Q: What does LAK on r2SCAN geometries give for a Zn atom (bonded to 4 O at 1.88 to 2.11 Å) in amorphous InGaZnO4 generated with a cooling rate of 270 K/ps (defect-free, melt-quenched sample 7) (remark: such values missed their lab check; a learned potential made the glass)?
A: The zinc-67 quadrupolar coupling C_Q is 24.7 MHz.